tetragonal Ir3Rh (space group I4/mmm), (1 0 0) surface, 7.6 Å film; r2SCAN; surface energy: 3.1 J/m2
Ni3V2O8 (space group Cmce), Pd substituting for Ni (site 1 of 2), 1 in 6; r2SCAN (remark: doubtful: the run may have ended in a false, metastable or unconverged electronic or spin state); lattice constant a: 5.815 Å; lattice constant b: 11.27 Å; lattice constant c: 8.508 Å; mean distance from the doped site to its 6 nearest neighbours: 2.153 Å; change in volume per atom: 1.784 %
tetragonal Hf4MoPd (space group P4/mmm); r2SCAN+SOC; density of states within about 0.2 eV of the Fermi level: 1.204 states/eV per atom
Cu6InO8Cl (space group Fm-3m), neutral He interstitial, 32-atom cell; PBEsol+DMFT; largest lasting moment of a d shell in the paramagnet: 0.471 μB; largest instantaneous moment of a d shell: 0.905 μB